Computed values

PBEsol gives 10 µm of 2H-C, doped to 1e16 cm⁻³ an excess energy over the binary phases of 22.8 meV atom⁻¹. PBEsol predicts that the AlIn₃PSb₃ structure under an imposed strain of +1% has an excess energy over the binary phases of 104 meV atom⁻¹.